Task: estimate the DFT-LDA result for perovskite BaTiO3:Nd,Al (2 Nd_Ba + 2 Al_Ti per 8 f.u.) (one quasi-random cell, stress-free) (remark: not checked against measurements).
Answer: ΔE_f w.r.t. 0.75 BaTiO3 + 0.25 NdAlO3 (both perovskite) 158.1 meV per formula unit